Compound	Symmetry	System	Functional	Density of states within about 0.2 eV of the Fermi energy [states/eV per atom]
Al2Nb3Ru6Ti	P-3m1	(10-10) surface plane, 11.3 Å film	GGA-PBEsol	0.579
CoNi2PtSi4	P21/m	(001) surface plane, 7.7 Å film	GGA-PBE	0.467